Simulation summary

Si(111), with one OH on each top Si atom, 1.15 nm² cell by r2SCAN+rVV10 → valence band maximum of the slab's upper half relative to vacuum -4.36 eV, LUMO level of the upper half of the slab relative to vacuum -3.26 eV
a-Si$_3$N$_4$ with 4.3 NH$_2$ sites/nm² and 4.3 NH sites/nm², band of the antisymmetric N-H stretch of hydrogen-bonded NH2 bonded to Si (one mode per cell) at the reacting site after the step N-H* + SiMe3(NMe2) → N-SiMe3* + HNMe2, 1.2 nm² cell by DFT (PBEsol) (remark: not checked against measurements; one small patch, and a learned potential made the glass; the product may have lower forms) → infrared intensity I$_⊥$ (per cell, field perpendicular to the surface plane) 2.1 km/mol
amorphous 1:2:1 indium-gallium-zinc oxide, In atom (bonded to 6 O; 2.70 Å from the defect) at interstitial H (charge +1; as a hydroxyl; nearest metals Ga at 2.3 Å, Ga at 2.6 Å, In at 2.7 Å, Ga at 2.8 Å and In at 3.0 Å) by DFT (r2SCAN) (remark: such values missed their lab check, which had only other elements; a learned potential made the glass) → ¹¹⁵In nuclear quadrupole coupling constant (C_Q) 218 MHz, asymmetry η$_Q$ of the quadrupole coupling tensor 0.47
GaP (F$\bar{4}$3m), indium on the gallium sublattice at the Ga-core 90° Shockley partial dislocation, Burgers vector 1/6⟨112⟩, line along ⟨110⟩, glide plane (111), core structure: glide set, with the double-period reconstruction, one defect per 15.4 Å of line by HSE06 on r2SCAN geometries (remark: the same calculation in r2SCAN missed its lab check in Si) → E$_b$ to the dislocation (E$_b$ > 0 attractive), E$_F$ − E$_{VBM}$ = 0.75 eV 0.31 eV, E$_b$ to the dislocation (E$_b$ > 0 attractive), E$_F$ − E$_{VBM}$ = 1.72 eV 0.30 eV
aniline adsorbed on fluorinated monoclinic ZrO2(001), with 7.5 bridging F per nm², coverage 0.93 per nm², intact by r2SCAN+rVV10 → total Bader charge summed over the adsorbate atoms, net of nuclear charge 0.12 e, vacuum energy level shift on adsorption -0.71 eV
Al$_3$Hf (I4/mmm), free-standing (112) slab, 0.23 nm thick,, D022 structure, 1 atomic layer, 300 K, current along [11-1] by DFT (r2SCAN) (remark: not checked against measurements; the relaxation wasn't fully converged; magnetic here, unlike the bulk, perhaps spuriously; functionals differ widely on its moments) → ballistic conductance per unit width for a Fermi level shift of -0.2 eV 2.89 G₀/nm, ballistic conductance per unit width for a Fermi level shift of -0.1 eV 2.63 G₀/nm, ballistic conductance per unit width for a Fermi level shift of +0.1 eV 2.75 G₀/nm, ballistic conductance per unit width for a Fermi level shift of +0.2 eV 2.62 G₀/nm
P21/c HfO$_2$ with Se substituting for 6.25% of the anions, stress-free, Hf32O60Se4 cell by DFT-LDA → mean static k value at fixed strain 20.4, smallest principal static relative permittivity, strain-clamped 17.0, intermediate principal value of the clamped static dielectric tensor 21.1, largest principal low-frequency dielectric constant, clamped (fixed strain) 23.0
alpha-quartz SiO$_2$ (P3$_2$21), Zr$_{Si}$–Va$_{Si}$ pair, net spin 1 μB at charge +1 and 0 μB at charge 0 by HISS → mass-weighted displacement ΔQ between charge states +1 and 0 4.50 amu^½ Å, maximum ionic displacement between the +1 and 0 charge states 0.29 Å
reaction Co(Me-amd)2(g) + 2 SiH3N(CH3)2(g) → CoSi2(s) + 2 CH3CHNCH3(g) + 2 CH3NCH2(g) + 2 HCN(g) + 5 H2(g), Me-amd: N,N'-dimethylacetamidinate by ωB97M-V with measured sublimation enthalpies and rev-vdW-DF2's formation energy of the solid (remark: this method missed its lab check) → reaction enthalpy ΔH at T = 298 K 3.18 eV
PtAl2 (Fm-3m), free-standing 3.15 nm thick (100) film, 21 atomic layers, both faces Al-terminated by PBEsol on rescaled r2SCAN geometries (remark: this method missed its lab check on elements' work functions) → WF 4.01 eV
wurtzite OZn, Tc atom occupying a Zn lattice site, charge +1, spin 2, about Cs symmetry, nucleus: Tc with 5 O at 2.05 to 2.19 Å, part of the defect and with the most spin by hybrid DFT (HSE06) (remark: transition-metal guests' couplings missed their lab check; the orbital term is left out, and may be large) → A$_{iso}$(⁹⁹Tc) -285 MHz, ⁹⁹Tc dipolar hyperfine constant b (A∥ = a + 2b) -31.9 MHz
TiSi$_2$ (Cmcm), randomly located oxygen interstitial defects (O_i), 6.1 per 100 lattice sites, begun on the site that a later DFT search found by LDA on PBEsol geometries → energy shift per interstitial if initialised instead on the learned-potential site 0.11 eV
m-phase Hf$_{0.5}$Zr$_{0.5}$O$_2$ (P21/c) containing lanthanum at 9.38% and vanadium at 9.38% of all cations, stress-free, one quasi-random Hf13Zr13La3V3O64 cell by r2SCAN+rVV10 → lattice angle β 97.4 °, V/N$_{cation}$ 35.59 Å3
amorphous-phase InGaZnO$_4$, reaction Zn-O + H2S → Zn-SH + H-O of one molecule with one Zn-O bond, lowest found in a search over such bonds by rev-vdW-DF2 on r2SCAN+rVV10 geometries (remark: barely checked against measurements; a learned potential made the glass; probably about 0.2 eV too low, to judge by coupled cluster on molecules; the search is unsure in glasses with a metal; the molecule may have easier ways to react; the attacked bond doesn't fully break) → barrier height ΔE‡ relative to the infinitely separated molecule and glass 1.36 eV
shorted capacitor of wurtzite Al0.67Sc0.33N (0001) on Mo(110) and under Ru(0001), 8 cation planes thick, ordered alloy with zigzag chains of the rarer cation, bcc Mo and hcp Ru strained to fit the film, abrupt single-domain model by RPBE on r2SCAN+rVV10 geometries (remark: not checked against measurements; an energy is sensitive to the k-mesh) → E$_{up}$ − E$_{down}$ per unit area -0.61 J/m2
gas-phase ligand exchange WO$_2$Cl$_2$ + (CH$_3$)$_3$CNH$_2$ → WO$_2$((CH$_3$)$_3$CNH)Cl + HCl by ωB97X-D3(BJ) → ΔS‡(298 K, 1 bar) relative to separated reactants on the singlet surface -180.6 J/(mol K), ZPE contribution to ΔH‡ relative to the separated reactants on the singlet surface -9.6 kJ mol⁻¹
the reaction COH* → OH* + C* on Al/Cu-terminated θ-CuAl2(101) by harmonic transition-state theory on optB88-vdW//rev-vdW-DF2 (remark: the same calculation in rev-vdW-DF2 missed its lab check on barriers) → log10 of the forward rate constant in s⁻¹ at 200 °C 12.3, log10 of the forward rate constant in s⁻¹ at 300 °C 12.5, log10 of the forward rate constant in s⁻¹ at 400 °C 12.6
diamond-cubic Ge (Fd$\bar{3}$m), Cu$_{Ge}$ center, at the measured lattice, charge 0, spin 1/2, about Cs symmetry, nucleus: Ge with 4 Ge at 2.45 to 2.47 Å, 6.12 Å from the atom with the most spin, mean of 4 alike by r2SCAN on HSE06 geometries (remark: probably depends on the cell's size; sensitive to the k-mesh; the isotropic part lacks core polarization) → a$_{iso}$(⁷³Ge) -2.82 MHz, anisotropic ⁷³Ge hyperfine coupling constant b (A∥ = a + 2b) -1.07 MHz
Si–C bond cleavage by HF in the low-k organosilicate cluster model Si(OH)$_3$-CH$_3$ in aqueous solution, 2 further explicit waters, etchant at 1 mol/L, an alternative to the lowest path found, associative path by ωB97M-V/SMD//B3LYP-D4 (remark: this method missed its lab check) → Gibbs free energy barrier at 25 °C (largest rise from the reactants or any preceding minimum) 174.0 kJ mol⁻¹
adlayer of CH$_3$C on the Al-terminated (100) surface of NiAl, 1.0 nm² cell by RPBE//rev-vdW-DF2 (remark: not checked against measurements) → E$_{form}$ per adsorbate (mean, 1.0 nm⁻², reference states CH$_4$(g), H$_2$(g)) 1.87 eV, E$_{form}$ per adsorbate (mean, 2.0 nm⁻², reference states CH$_4$(g), H$_2$(g)) 1.90 eV, E$_{form}$ per adsorbate (mean, 3.0 nm⁻², reference states CH$_4$(g), H$_2$(g)) 2.06 eV, E$_{form}$ per adsorbate (mean, 4.0 nm⁻², reference states CH$_4$(g), H$_2$(g)) 2.29 eV, E$_{form}$ per adsorbate (mean, 5.0 nm⁻², reference states CH$_4$(g), H$_2$(g)) 2.45 eV, E$_{form}$ per adsorbate (mean, 6.0 nm⁻², reference states CH$_4$(g), H$_2$(g)) 2.59 eV
aqueous-phase hydrolysis of the Si-O linkage by water in the Si(OH)$_2$F-OSi(OH)$_3$ cluster representing SiO$_2$, 4 further explicit waters, in pure water, associative path by LC-ωPBE-D3(BJ)/SMD//B3LYP-D4 (remark: this method missed its lab check) → Gibbs free energy barrier at 25 °C (largest rise from the reactants or any preceding minimum) 54.2 kJ mol⁻¹, lg(k/s⁻¹) per bond from Eyring theory in pure H2O at 25 °C 3.3
Si vacancy with added H near the interface of SiO2 on Si0.75Ge0.25(001) strained to Si, 3.5 Å into the Si0.75Ge0.25 from interface 1 by hybrid DFT (HSE06) (remark: one site in one model; the defect moves or rebonds away from this site) → total spin moment in charge state -1 0.00 Bohr magnetons, shortest interatomic distance from the H atom to a bonded neighbour, Si, charge state -1 1.508 Å, Q(H) from IAO analysis, charge state -1 -0.13 e
β-Ga2O3 (C2/m), Be on Ga's site next to In on Ga's site, charge +1, spin 1, on the Ga site with 4 O at a mean 1.84 Å and the Ga site with 6 O at a mean 2.00 Å, about C1 symmetry, nucleus: In with 6 O at 2.06 to 2.26 Å, part of the defect, 2.26 Å from the atom with the most spin by DD-PBE0 on HSE06 geometries → ¹¹⁵In nuclear quadrupole coupling constant 229 MHz, atomic spin population (Voronoi partitioning) -0.004 electrons
zinc-blende InP, In$_{P}$ center, charge +2, spin 1, about C3v symmetry, nucleus: P with 4 In at 2.52 to 2.57 Å, 4.3 Å from the atom with the most spin, mean of 6 alike by r2SCAN on HSE06 geometries (remark: the ground state is unsure; the isotropic part lacks core polarization) → isotropic hfcc a(³¹P) 29.9 MHz, dipolar ³¹P hyperfine coupling T (A∥ = A$_{iso}$ + 2T) 11.1 MHz
B-Ta$_2$O$_5$, Br$_{O}$ center, on the 4e site with 2 Ta neighbours at a mean 1.91 Å by hybrid DFT (HSE06) (remark: a further charge may be stable; this method missed its lab check) → most positive stable charge 7 e
gas-phase dissociative ionization e⁻ + PtCl2(PMe3) → PtCl(PMe3)⁺ + Cl + 2 e⁻ by r2SCAN-D4//ωB97X-D3(BJ) (remark: not checked against measurements) → 0 K thermochemical limit for the reaction 11.04 eV
monoclinic HfO$_2$($\bar{1}$11), hydroxylated with 2.3 nm⁻² terminal OH, 2.3 nm⁻² bridging OH and 2.3 nm⁻² H$_2$O, reaction O-H* + ZnEt2 → O-ZnEt* + C2H6 (first ligand exchange), 1.31 nm² cell by rev-vdW-DF2//r2SCAN+rVV10 (remark: r2SCAN+rVV10 missed its lab check on barriers; other bonds change too) → surface reaction barrier from the adsorbed reactant, E$_{act}$ 0.55 eV, transition-state energy relative to the separated reactants -0.05 eV, reverse reaction barrier relative to the adsorbed product state 1.18 eV, ΔE‡_overall, largest rise from any state to a subsequent one, desorption step included 0.55 eV
Al self-adatom on Al(111) with 25 at.% W in the outermost layer by transition-state theory on PBEsol with r2SCAN+rVV10's prefactor (remark: not checked against measurements; the added element's arrangement is assumed; the prefactor is assumed, and may be tenfold off; only a scale, as the barrier is under 3 kT) → exchange frequency per pathway with a surface atom at 25 °C 7.7e+11 s⁻¹, exchange frequency per pathway with a surface atom at 100 °C 1.1e+12 s⁻¹, exchange frequency per pathway with a surface atom at 250 °C 1.5e+12 s⁻¹, exchange frequency per pathway with a surface atom at 400 °C 1.9e+12 s⁻¹
Ir(111)-(2×2) with 0.25 ML of O in fcc sites, F atom (bonded to S; F-S 1.65 Å; one of 2 alike) of intact adsorbed SF4, coverage 0.98 per nm² by PBEsol ΔSCF on r2SCAN+rVV10 geometries (remark: its lab check passed, but had no case like this; at best metastable, as a reacted form is lower) → F 1s binding energy (referenced to the Fermi level, calibrated to one measured line) 684.79 eV
amorphous-phase ZrSiO$_4$, one Ne atom, at one cell's lowest site, centred 2.48 Å from the nearest atom of the undisturbed glass, closest contact Ne to O 2.60 Å, at rest by r2SCAN+rVV10 (remark: a learned potential made the glass) → neon partial charge from Bader analysis -0.02 e, max. glass-atom displacement 0.12 Å, glass deformation energy E$_{def}$ 0.02 eV
adsorbate-free Mo (110) facet, C atom (in C5H5Co; bonded to H, 2 C and Co; one of 5 alike) of the adsorbed product of the step Co(C5H5)(CO)* → Co(C5H5)* + CO* (earlier: CoCp(CO)2 dissociates at its bond to CO), coverage 0.89 per nm² by r2SCAN ΔSCF on r2SCAN+rVV10 geometries (remark: not checked against measurements; the product may have lower forms) → initial-state part of the C 1s shift (relative to C bonded to H, 2 C and Co in gaseous CoCp(CO)2, after adding the adsorbate-free surface's work function) 0.20 eV
zinc-blende CdTe (F-43m), vacancy of Cd, net spin 0 μB at charge 0 and 1 μB at charge -1 by DFT (r2SCAN) (remark: the spin is unsure; one charge is never the lowest (negative U); one vibration describes it poorly; from an extrapolated curve; such values missed their lab check) → S$_{HR}$ in charge state 0, from the geometry of charge state -1 66